Computed values

[r2SCAN+D3(BJ)-ATM] pyrochlore calcium pyrotantalate (remark: without LO-TO splitting): highest-frequency Γ mode without LO–TO splitting = 916 cm-1
[r²SCAN] GaAl3P3Sb in Cm, -3% uniaxial strain along [010] (remark: without LO-TO splitting): highest-frequency Γ mode without LO–TO splitting = 429 cm-1
[r²SCAN] HfSn₂O₆ in P-31m, on the lattice of HfPt2O6 (remark: without LO-TO splitting): highest-frequency Γ mode without LO–TO splitting = 790 cm-1
[r2SCAN+rVV10] MoWSe₂Te₂ in P3m1 (remark: without LO-TO splitting): highest-frequency Γ mode without LO–TO splitting = 324 cm-1
[MACE-MPA-0 (machine-learned potential)] In2Au2Ag in P-3m1 (remark: without LO-TO splitting): highest-frequency Γ mode without LO–TO splitting = 139 cm-1
[PBEsol+D3(BJ)+SOC] FrCdCl₃ in Pm-3m (remark: without LO-TO splitting): highest-frequency Γ mode without LO–TO splitting = 247 cm-1
[PET-OMAD-S (machine-learned potential)] CsLuSSe in R3m (remark: without LO-TO splitting): highest-frequency Γ mode without LO–TO splitting = 234 cm-1
[GGA-PBEsol] FrLuO₂ in P6₃/mmc (remark: without LO-TO splitting): highest-frequency Γ mode without LO–TO splitting = 464 cm-1